Simulation summary

DFT (r2SCAN) gives Sn in C2/m an average DOS within approximately ±0.2 eV of the Fermi level of 0.042 states/eV per atom. DFT (PBEsol) gives TiCuZnIn in Pmmm an average DOS within approximately ±0.2 eV of the Fermi level of 0.794 states/eV per atom, an average band velocity magnitude at EF of 3.314 10⁵ m/s, a shear modulus (VRH average) of 51.71 GPa, an isotropic Young's modulus in the Voigt–Reuss–Hill (VRH) scheme of 135.0 GPa, an isotropic Poisson ratio (VRH) of 0.305 and a polycrystalline longitudinal elastic wave velocity vl of 4.875 km/s.